Calculated properties

Au5Cu (space group P-62m) / N12 / density of states N(E) averaged over approximately E_F ± 0.4 eV 0.317 states/eV per atom
ordered Mg0.375Cd0.125Zn0.5S (space group P3m1), Cd(Zn)⁰ (site 4 of 4), calculated in a cell of 64 atoms / r2SCAN / mean radial shift ⟨Δr⟩ of the defect's first neighbours (negative if inward) 0.148 Å / maximum atomic displacement in the host lattice 0.205 Å